DFT results

α-Al2O3 (R-3c), Pt on Al's site, charge -2, spin 1/2, about C1 symmetry, nucleus: O with 3 Al at 1.78 to 1.88 Å, 2.54 Å from the atom with the most spin | HSE06 (remark: this charge is never the stable one) | smallest-magnitude principal value of the ¹⁷O hyperfine tensor -24.0 MHz | ¹⁷O principal hyperfine coupling constant (middle by magnitude) -24.0 MHz | largest-magnitude principal value of the ¹⁷O hyperfine tensor -46.3 MHz | core-polarisation term of the isotropic ¹⁷O HFCC 5.50 MHz
antiferrodistortive O3SrTi, Co substituting for Ti, charge +1, spin 1, about C1 symmetry, nucleus: O with 1 Co at 1.75 Å, 1 Ti at 2.27 Å and 4 Sr at 2.66 to 2.83 Å, 1.75 Å from the atom with the most spin | HSE06 (remark: a lower, rearranged state exists; some of the distortion may be the host's own) | smallest-magnitude principal value of the ¹⁷O hyperfine tensor 14.7 MHz | ¹⁷O principal hyperfine coupling constant (middle by magnitude) -29.4 MHz | largest-magnitude principal value of the ¹⁷O hyperfine tensor -29.6 MHz | core-polarisation term of the isotropic ¹⁷O HFCC 19.0 MHz
HfO2 (Pca21), interstitial O next to interstitial O, charge +1, spin 1/2, about C1 symmetry, nucleus: O with 1 O at 1.43 Å and 3 Hf at 2.08 to 2.73 Å, part of the defect, 3.19 Å from the atom with the most spin | HSE06 (remark: this charge is never the stable one; the electron may be partly the host's own) | smallest-magnitude principal value of the ¹⁷O hyperfine tensor 1.40 MHz | ¹⁷O principal hyperfine coupling constant (middle by magnitude) 1.51 MHz | largest-magnitude principal value of the ¹⁷O hyperfine tensor -15.2 MHz | core-polarisation term of the isotropic ¹⁷O HFCC 4.50 MHz
rutile O2Ti, complex of Al substituting for Ti and a H interstitial, charge +1, spin 1/2, about C1 symmetry, nucleus: O with 2 Ti at 1.85 to 2.06 Å and 1 Al at 1.95 Å, 2.68 Å from the atom with the most spin | HSE06 | smallest-magnitude principal value of the ¹⁷O hyperfine tensor -2.65 MHz | ¹⁷O principal hyperfine coupling constant (middle by magnitude) -2.78 MHz | largest-magnitude principal value of the ¹⁷O hyperfine tensor -15.5 MHz | core-polarisation term of the isotropic ¹⁷O HFCC 3.35 MHz